compound  space group  method  remark  heat of formation [eV atom⁻¹]
Zr2SSe2Te  P3m1  HSE06 hybrid DFT  doubtful: it includes the strain energy of another functional's geometry  -1.47